| crystal | case | functional | remark | result |
|---|---|---|---|---|
| amorphous SiO2 with 4.1 OH per nm² | diethylzinc adsorbed on a full inhibitor layer of (dimethylamino)trimethylsilane (bound by SiMe3(NMe2) + H* → SiC3H9* + C2H7N; 2.8 per nm²), 1.45 nm² cell | transition-state theory on ωB97M-V//r2SCAN+rVV10 | not checked against measurements; one patch of a glass that a learned potential made; the slab has a lower form; with estimated vibrations | Arrhenius activation energy of molecular desorption (250 °C) 0.52 eV; log10 of the rate constant of molecular desorption in s⁻¹ (150 °C) 10.8; log10 of the rate constant of molecular desorption in s⁻¹ (250 °C) 12.0; log10 of the rate constant of molecular desorption in s⁻¹ (350 °C) 12.8 |
| NH2/NH-terminated amorphous Si3N4 (4.3 NH2/nm², 4.3 NH/nm²) | butanal adsorbed, in-plane cell area 1.16 nm² | transition-state theory on r2SCAN+rVV10 | not checked against measurements; one patch of a glass that a learned potential made; the slab has a lower form | Arrhenius activation energy of molecular desorption (250 °C) 0.60 eV; log10 of the prefactor of molecular desorption in s⁻¹ (250 °C) 17.0; log10 of the rate constant of molecular desorption in s⁻¹ (150 °C) 9.8; log10 of the rate constant of molecular desorption in s⁻¹ (250 °C) 11.2; log10 of the rate constant of molecular desorption in s⁻¹ (350 °C) 12.1; log10 of the rate constant of molecular desorption in s⁻¹ (450 °C) 12.7 |
| bare (110) face of tungsten | MoCl5 adsorbed on a full inhibitor layer of butanoic acid (bound by nPrCOOH → C4H7O* + O* + ½ H2; 4.0 per nm²), less one molecule per cell,, in-plane cell area 1.48 nm² | transition-state theory on r2SCAN+rVV10 | not checked against measurements; with estimated vibrations | Arrhenius activation energy of molecular desorption (400 °C) 3.43 eV; log10 of the prefactor of molecular desorption in s⁻¹ (400 °C) 18.7; log10 of the rate constant of molecular desorption in s⁻¹ (250 °C) -14.4; log10 of the rate constant of molecular desorption in s⁻¹ (400 °C) -7.0; log10 of the rate constant of molecular desorption in s⁻¹ (550 °C) -2.3 |